{"compound": "Si(100)-2×1 fully covered by Cl-Si-Si-Cl dimers", "system": "one impact of a neutral 25 eV Kr atom, incident along the normal, aimed at a point 0.1 Å from the highest Si atom, on a line that passes 0.75 Å from Cl 1.9 Å above the top and 0.10 Å from Si at the top, slab at 0 K, depths below the host's highest atom, negative above it", "method": "r2SCAN molecular dynamics", "remark": "one trajectory, not a mean", "kinetic energy of the slab (at 491.4 fs) [eV]": 3.95, "kinetic energy of the slab (at 617.4 fs) [eV]": 4.87}
{"compound": "hydroxylated monoclinic-HfO2(-111) carrying 2.3 terminal and 2.3 bridging OH/nm², after 4.6/nm² substitutions of Cl for OH", "system": "one impact of a neutral 25 eV Ar atom, incident along the normal, aimed at a point 0.1 Å from the highest Hf atom, on a line that passes 1.97 Å from Cl 1.2 Å above the top and 0.10 Å from Hf 0.3 Å below the top, slab at 0 K, depths below the host's highest atom, negative above it", "method": "r2SCAN molecular dynamics", "remark": "the total energy wasn't well conserved; one trajectory, not a mean", "kinetic energy of the slab (at 369.7 fs) [eV]": 5.13}
{"compound": "single free layer of graphene", "system": "one impact of a neutral 50 eV Ar atom, incident at 55° from the normal, on a line that passes 1.92 Å from C at the top and 1.27 Å from C at the top, slab at 0 K, depths below the host's highest atom, negative above it", "method": "r2SCAN molecular dynamics", "remark": "one trajectory, not a mean", "kinetic energy of the slab (at 0.8 fs) [eV]": 0.00, "kinetic energy of the slab (at 5 fs) [eV]": 0.00, "kinetic energy of the slab (at 9.2 fs) [eV]": 0.00, "kinetic energy of the slab (at 13.4 fs) [eV]": 0.02, "kinetic energy of the slab (at 17.6 fs) [eV]": 0.18, "kinetic energy of the slab (at 21.9 fs) [eV]": 1.07}
{"compound": "adsorbate-free amorphous Al2O3", "system": "one impact of a neutral 35 eV Ar atom, incident along the normal, on a line that passes 0.79 Å from O 0.6 Å below the top and 0.88 Å from Al 1.2 Å below the top, slab at 0 K, depths below the host's highest atom, negative above it", "method": "r2SCAN molecular dynamics", "remark": "one trajectory, not a mean; a learned potential made the glass", "kinetic energy of the slab (at 42.8 fs) [eV]": 19.17, "kinetic energy of the slab (at 66.4 fs) [eV]": 14.84, "kinetic energy of the slab (at 109.7 fs) [eV]": 14.21, "kinetic energy of the slab (at 130.4 fs) [eV]": 11.90, "kinetic energy of the slab (at 149.7 fs) [eV]": 12.10, "kinetic energy of the slab (at 191 fs) [eV]": 12.31}
{"compound": "restructured model of amorphous Si3N4 containing NH2 and NH", "system": "one impact of a neutral 25 eV H atom, incident along the normal, on a line that passes 1.12 Å from N 4.2 Å below the top and 0.41 Å from Si 5.2 Å below the top, slab at 0 K, depths below the host's highest atom, negative above it", "method": "r2SCAN molecular dynamics", "remark": "one trajectory, not a mean; a learned potential made the glass", "kinetic energy of the slab (at 0.1 fs) [eV]": 0.00, "kinetic energy of the slab (at 1 fs) [eV]": 0.00, "kinetic energy of the slab (at 2 fs) [eV]": 0.00, "kinetic energy of the slab (at 2.9 fs) [eV]": 0.00, "kinetic energy of the slab (at 3.8 fs) [eV]": 0.00, "kinetic energy of the slab (at 4.7 fs) [eV]": 0.00}
{"compound": "Mo(110), with half a layer of O in threefold hollows (2×1)", "system": "one impact of a neutral 25 eV Kr atom, incident along the normal, aimed at a point 0.1 Å from the highest Mo atom, on a line that passes 1.77 Å from O 1.1 Å above the top and 1.78 Å from O 1.1 Å above the top, slab at 0 K, depths below the host's highest atom, negative above it", "method": "r2SCAN molecular dynamics", "remark": "one trajectory, not a mean", "kinetic energy of the slab (at 249.2 fs) [eV]": 11.38, "kinetic energy of the slab (at 375.2 fs) [eV]": 5.57}
{"compound": "α-quartz SiO2(0001) bearing 9.7 nm⁻² geminal silanols, OH-to-F exchanged at 6.3 nm⁻²", "system": "one impact of a neutral 25 eV Ar atom, incident along the normal, aimed at a point 0.1 Å from the highest Si atom, on a line that passes 1.10 Å from F 0.1 Å above the top and 1.50 Å from O 0.4 Å below the top, slab at 0 K, depths below the host's highest atom, negative above it", "method": "r2SCAN molecular dynamics", "remark": "the total energy wasn't well conserved; one trajectory, not a mean", "kinetic energy of the slab (at 1.2 fs) [eV]": 0.00, "kinetic energy of the slab (at 7.1 fs) [eV]": 0.00, "kinetic energy of the slab (at 13 fs) [eV]": 0.05, "kinetic energy of the slab (at 20.4 fs) [eV]": 2.41, "kinetic energy of the slab (at 30.4 fs) [eV]": 11.45, "kinetic energy of the slab (at 54.1 fs) [eV]": 9.83}